First-principles data

Compound; Symmetry; Case; Theory; Remark; Result
(100)-oriented tetragonal U₂Ir₂In surface; P4/mbm, tetragonal; 7.6 Å thin film; PBEsol; -; specific surface energy 1.97 J/m^2
Cu5SnAs; P4/mmm; neutral As vacancy, 28-atom cell, from the pure elements; TM; doubtful: it includes the strain energy of another functional's geometry; defect formation enthalpy ΔHf 1.91 eV
hexagonal Fe₃Sn; P6₃/mmc, hexagonal; Pt substituting for Fe, 1-in-18 replacement; PBEsol; -; "cell length a 5.380 Å; unit-cell parameter c 4.288 Å; average distance from the dopant site to its 12 nearest neighbors 2.698 Å; change in average atomic volume 1.819 %"
monoclinic W₄S₆TeSe; Pm, monoclinic; -; HSE06+D3(BJ); -; theoretical energy band gap 1.32 eV
hexagonal Ti₂ZnAl₃; P6₃/mmc, hexagonal; -; r²SCAN; -; "cell length a 5.144 Å; unit-cell parameter c 8.094 Å; crystal density 4.335 g/cm^3; average nearest-neighbor distance ⟨dNN⟩ 2.642 Å; smallest interatomic separation 2.502 Å"
tetragonal ZrTiSi; P4/nmm, tetragonal; -; PET-OMAD-S (machine-learned potential); without LO-TO splitting; highest optical phonon frequency at Γ 338 cm-1
tetragonal Ca₄PS₂Cl; I4/mmm, tetragonal; -; OFR2; doubtful: it includes the strain energy of another functional's geometry; formation energy from the elements -2.04 eV/atom
(001)-oriented orthorhombic VCoAs surface; Pnma, orthorhombic; 13.7 Å thin film; LDA; -; "electronic density of states near the Fermi level (within about 0.2 eV) 1.065 states/eV per atom; spin polarisation in the vicinity of the Fermi level -10.55 %; highest spin moment of any atom 0.702 μ_B"
Mn5Si; P-62m; neutral Si-on-Mn antisite (next to 9 Mn and 3 Si), 36-atom cell; PBEsol; -; "electronic density of states near the Fermi level (within about 0.4 eV) 1.174 states/eV per atom; spin polarisation in the vicinity of the Fermi level 1.59 %; cell spin magnetic moment 0.773 μ_B; highest spin moment of any atom 0.532 μ_B"
tetragonal BaZn₂Sb₂; I4/mmm, tetragonal; Si substituting for Sb, 1-in-10 replacement; r²SCAN; -; electronic density of states near the Fermi level (within about 0.4 eV) 0.246 states/eV per atom
(100)-oriented tetragonal Cs₂TcBr₄I₂ surface; I4/mmm, tetragonal; 15.5 Å thin film; PBEsol; -; electronic density of states near the Fermi level (within about 0.2 eV) 1.366 states/eV per atom
TiCoGe; Pnma; -; PBEsol; -; electronic density of states near the Fermi level (within about 0.4 eV) 0.770 states/eV per atom